Calculated properties

Compound	Symmetry	System	Theory	Remark	Hole transport effective mass m*σ from HSE06 bands [m_e]
InAl2Sb3	P3m1, No. 156	carriers: holes	a thermal average over PBEsol's bands (fitted to HSE06's, with spin-orbit coupling)	-	0.254
Ag2GaAlO4	P-3m1, No. 164	-	a thermal average over PBEsol's bands (fitted to HSE06's)	-	2.065
Ga2AlP3	P63mc	carriers: holes	a thermal average over PBEsol's bands (fitted to HSE06's, with spin-orbit coupling)	-	0.823
Hf2CO2	P-3m1, No. 164	carriers: both	a thermal average over PBEsol's bands (fitted to HSE06's, with spin-orbit coupling)	-	0.671
WTeSe	P63mc, No. 186	carriers: holes	a thermal average over PBEsol's bands (fitted to HSE06's, with spin-orbit coupling)	-	0.722
ZnBeS2	I-42d, No. 122	carriers: both	a thermal average over PBEsol's bands (fitted to HSE06's, with spin-orbit coupling)	-	0.885
BeTe	F-43m	-	a thermal average over PBEsol's bands (fitted to HSE06's, with spin-orbit coupling)	-	0.397
Y2TeS2	P-3m1, No. 164	carriers: holes	a thermal average over PBEsol's bands (fitted to HSE06's, with spin-orbit coupling)	-	0.557
Tl2O	P-3m1, No. 164	carriers: holes	a thermal average over PBEsol's bands (fitted to HSE06's, with spin-orbit coupling)	-	0.256
r-BN	R3m	carriers: holes	a thermal average over PBEsol's bands (fitted to HSE06's)	-	0.904
BePtS2	P42/mmc, No. 131	carriers: both	a thermal average over PBEsol's bands (fitted to HSE06's, with spin-orbit coupling)	not converged	0.863
WMoTe2Se2	P-6m2, No. 187	carriers: holes	a thermal average over PBEsol's bands (fitted to HSE06's, with spin-orbit coupling)	-	1.141